DFT results

- Ta2CN [P3m1], (11-20) surface, 6.5 Å film: PBEsol work function 4.02 eV
- monoclinic CuFeZr3 (100) [C2/m], d_slab = 3.9 Å: r²SCAN+rVV10 work function 3.00 eV
- hexagonal AsSe3Ti3 (10-10) [P6_3/m], d_slab = 8.5 Å: rMS-RPBEl work function 4.24 eV
- tetragonal NiY2Zn (110) [P4/mmm], d_slab = 7.2 Å: HISS work function 3.35 eV
- Al2HfTi2, (100) film, around 7 Å in thickness, indices relative to the ordered structure's axes, outermost Al exchanged for Ga: MS1 work function 3.92 eV
- trigonal C2Nb2TaV (11-20) [P3m1], d_slab = 9.2 Å: HISS+SOC work function 3.34 eV
- orthorhombic Ag2AlAu5 (100) [Pbam], d_slab = 5.6 Å: r2SCAN work function 4.51 eV
- CuGe2SrZn, (100) film, around 9 Å in thickness, indices relative to the ordered structure's axes, outermost Zn exchanged for Cd: PBEsol work function 3.86 eV
- Ta2W4Mo [Cm], (010) surface, 11.2 Å film: r2SCAN work function 4.75 eV
- tetragonal Ag2Ta3 (110) [I4/mmm], d_slab = 7.1 Å: PBEsol work function 4.64 eV
- tetragonal Ag3Sc2 (110) [I4/mmm], d_slab = 4.9 Å: HSE06 work function 3.65 eV
- cubic AgGaMgPt (110) [F-43m], d_slab = 4.5 Å: HSE06 work function 3.63 eV
- orthorhombic FePRe (010) [Pnma], d_slab = 3.7 Å: HSE06 (remark: doubtful) work function 3.60 eV
- YSc5P6 [C2/m], (010) surface, 5.6 Å film: N12 work function 4.01 eV
- hexagonal Co3SiTi2 (10-10) [P6_3/mmc], d_slab = 4.1 Å: optB88-vdW work function 3.78 eV
- monoclinic BiSe6Sn5 (010) [C2/m], d_slab = 6.2 Å: LDA (remark: doubtful) work function 4.44 eV